Computed values

| compound | space group | system | theory | remark | result |
|---|---|---|---|---|---|
| rhombohedral TaSiGeC | #160 | - | PET-OMAD-S (machine-learned potential) | - | lowest optical phonon frequency at Γ (imaginary shown as negative) 12.87 1/cm |
| monoclinic ZrHfSiO6 | #3 | at 2 GPa | GGA-PBEsol | doubtful | hole effective mass m_h* harmonically averaged over directions 2.463 m0 |
| trigonal EuCd2Sb2 | #164 | at 6 GPa | RPBE | doubtful | density of states N(E) averaged over approximately E_F ± 0.2 eV 0.035 states/eV per atom; DOS spin polarization near E_F 71.67 % |
| V2CN | P4/mmm | -2.4% biaxial strain in the (110) plane, other dimensions held | r²SCAN | - | density of states N(E) averaged over approximately E_F ± 0.2 eV 0.595 states/eV per atom; ⟨v_F⟩ 5.005 10⁵ m/s; energy difference ΔE with respect to the unstrained lattice 28.75 meV/atom; average in-plane stress (tensile positive) -23.19 GPa |
| tetragonal Sn3Si | #115 | under biaxial strain of -1.5% in the (100) plane | PBE0 | - | computed direct gap E_g,dir 0.548 eV |
| rhombohedral MgSn3S4 | #166 | - | GGA-PBE | - | mass density 4.520 g/cm³; average nearest-neighbor distance 2.827 angstrom; unit-cell parameter a 4.027 angstrom; unit cell dimension c 39.92 angstrom; avg. NN distance at the Mg site (6 neighbors) 2.708 angstrom |
| tetragonal Fe2Pt3Ni3 | #99 | under biaxial strain of +2% in the (001) plane | LDA (VWN) | - | density of states N(E) averaged over approximately E_F ± 0.2 eV 1.000 states/eV per atom; DOS spin polarization near E_F -51.30 %; highest spin magnetic moment among all atomic sites 2.967 μ_B |
| MgZn2O3 | Cm | Cm order with 44% unlike pairs | MACE-MPA-0 (machine-learned potential) | - | mean atomic volume 12.3 Å3/atom |